{"compound": "β-silicon nitride", "system": "neutral vacant N site (Va_N) (site 2 of 2), periodic cell with 28 atoms", "method": "r2SCAN+D3(BJ)", "total spin moment per cell [Bohr magnetons]": 1, "largest atomic spin magnetic moment [Bohr magnetons]": 0.111}